Calculated properties

Crystal; Space group; Method; Energy difference ΔE with respect to the Pmn21 phase [meV per atom]
tetragonal BeCdO2; P-4m2; RPA@r2SCAN; 92.05